First-principles data

Bi$_2$S$_5$Sn$_2$ [P$\bar{3}$m1] was studied in r2SCAN+rVV10, where its shortest Bi–S distance equals 2.73 Å and its shortest Sn–S distance equals 2.87 Å.
Within r2SCAN with HSE06 band edges, K on Ba's site in BaZn2O3 [Immm] (remark: further charges may be stable) is found to have a (0/-) acceptor level above the valence band of 0.20 eV and a (0/-) acceptor level below the conduction band of 2.95 eV.
Within r2SCAN with HSE06 band edges, the Ti$_\text{Al}$ defect in α-strontium monoaluminate (site 2a: 0.27 0.65 0.2) is found to have a no. of unpaired e⁻ (charge +1) of 0.00 and a no. of unpaired e⁻ (charge 0) of 1.
The (001) surface of Y2CdGe2 [P4/mbm] (ending in CdGe2 over 2 Y) was studied in DFT (r2SCAN), where its WF equals 4.67 eV.
K on Ba's site in Ba2LaSbO6 [R-3] was studied in r2SCAN with HSE06 band edges, where its (0/-) acceptor level above the valence band equals 0.89 eV and its (0/-) acceptor level below the conduction band equals 4.97 eV.
Within DD-RSH-CAM, the H$_\text{i}$ defect in CdF$_6$Sn [R$\bar{3}$] (remark: further charges may be stable) is found to have a (+/-) transition level above the valence band of 8.58 eV and a (+/-) transition level below the conduction band of 1.76 eV.
The (001) surface of HgCdTe2 [P-4m2] (ending in half a plane of Hg over Te, from the bulk band edges) was studied in hybrid DFT (HSE06), where its conduction band minimum below the vacuum level equals 4.61 eV.
The Se$_\text{S}$ defect in barium hexathiodiphosphate(IV) (Ba$_2$P$_2$S$_6$) [P2$_1$/c] (crystallographic site 4e at (0.31, 0.53, 0.25), synthesis conditions most favoring the defect) was studied in r2SCAN+rVV10 with HSE06 band edges (remark: further charges may be stable), where its defect formation energy at the valence band maximum (q = 0) equals 0.05 eV.
Within DD-RSH-CAM, the H$_\text{i}$ defect in IrO$_6$Y$_3$ [R$\bar{3}$] is found to have a (+/-) transition level above the valence band of 2.73 eV and a (+/-) transition level below the conduction band of 2.56 eV.
Within r2SCAN with HSE06 band edges, the Sc$_\text{As}$ defect in As$_2$H$_4$NO$_7$Sc [P2$_1$/c] (Wyckoff position 4e at (0.44, 0.63, 0.69)) (remark: further charges may be stable; The perfect crystal gains by a distortion that a defect or a carrier set off in another calculation, so it is probably unstable at 0 K, and these numbers are for the undistorted form; From another starting structure this defect rearranged the whole cell, so a lower form exists, its energies are upper limits, and its levels may be wrong) is found to have a no. of unpaired e⁻ (charge 0) of 0.00, a no. of unpaired e⁻ (charge -1) of 1 and a no. of unpaired e⁻ (charge -2) of 0.00.
Within r2SCAN+rVV10 with HSE06 band edges, O vacancy in Tl2Pb(SeO4)2 [R-3m] (site 6c at 0 0 0.32, in equilibrium with the phases into which the crystal would decompose) (remark: further charges may be stable; The perfect crystal gains by a distortion that a defect or a carrier set off in another calculation, so it is probably unstable at 0 K, and these numbers are for the undistorted form) is found to have a formation energy (E$_F$ = E$_g$/2) of -0.05 eV.
Within hybrid DFT (HSE06), a (100)-oriented surface of strontium yttrate (SrY$_2$O$_4$) [Cmcm] (SrY$_2$O$_4$-terminated, with SrY$_2$O$_4$ beneath, from the bulk band edges) is found to have an ionization potential (IP) of 6.17 eV.
The N$_\text{Al}$ defect in Al$_{17}$N$_3$O$_{21}$ [P1] (site 1a: 0.74 0.37 0.51) was studied in hybrid DFT (HSE06) (remark: further charges may be stable), where its (+/0) donor level above the valence band equals 0.90 eV, its (+/0) donor level below the conduction band equals 4.96 eV, its (0/-) acceptor level above the valence band equals 3.11 eV, its (0/-) acceptor level below the conduction band equals 2.75 eV, its (-/2-) double acceptor level above the valence band equals 3.63 eV and its (-/2-) double acceptor level below the conduction band equals 2.24 eV.
I$_6$Na$_2$Te [R$\bar{3}$] was studied in r2SCAN+rVV10, where its convex hull distance ΔE$_{hull}$ equals 0.0 meV per atom, its crystal binding energy relative to isolated atoms equals 2.23 eV per atom, its density ρ equals 4.52 g/cc and its formation enthalpy with spin-orbit coupling equals -0.719 eV per atom.
The V$_\text{Ag}$ defect in AgInMg$_2$Se$_4$ [I$\bar{4}$2m] was studied in DD-RSH-CAM (remark: further charges may be stable), where its (+/-) transition level above the valence band equals 0.63 eV and its (+/-) transition level below the conduction band equals 2.25 eV.
Within r2SCAN+rVV10, a (110)-oriented surface of BiRb$_3$Se$_3$ [P2$_1$3] (Se-terminated, with Rb beneath) is found to have an out-of-plane displacement of outer selenium atoms (positive away from the slab centre) of -0.11 Å.